DFT results

r²SCAN predicts that Sr2AuCu (R3m) has an electron-phonon resistivity at 300 K of 12.9 μΩ·cm. r²SCAN predicts that Al1 Cu4 W1 (Cmmm) has an electron-phonon resistivity at 300 K of 27.2 μΩ·cm. r²SCAN gives In3P2As (P-3m1) (-1% uniaxial strain along [0001]) an electron-phonon resistivity at 300 K of 43.2 μΩ·cm. r²SCAN predicts that Si6 Ti1 V1 W1 (P2) (on the lattice of ZrTiWSi6) has an electron-phonon resistivity at 300 K of 57.7 μΩ·cm. GGA-PBEsol gives Hf4MoPd (P4/mmm) (on the lattice of Ti4MoPd) an electron-phonon resistivity at 300 K of 23.7 μΩ·cm. r²SCAN gives La1 Ni1 Ru1 Sn2 (I4̄m2) an electron-phonon resistivity at 300 K of 41.8 μΩ·cm. GGA-PBEsol predicts that NbPt2Zn3 (P4/mmm) (on the lattice of NbNi2Zn3) has an electron-phonon resistivity at 300 K of 8.3 μΩ·cm. GGA-PBEsol predicts that Al3 Cu1 Hf3 Si2 (P6̄2m) (remark: doubtful) has an electron-phonon resistivity at 300 K of 65.0 μΩ·cm.